{"compound": "Ga9In2AlSe3S9", "space_group": "P31m, #157", "method": "r²SCANh", "remark": "doubtful: it includes the strain energy of another functional's geometry", "mixing energy relative to InGa3SeS3 and AlGa3SeS3 in the P3m1 structure [meV atom⁻¹]": -7.478}
{"compound": "Ga9InAl2Se3S9", "space_group": "P31m, #157", "method": "LDA", "remark": "doubtful: it includes the strain energy of another functional's geometry", "mixing energy relative to InGa3SeS3 and AlGa3SeS3 in the P3m1 structure [meV atom⁻¹]": -7.757}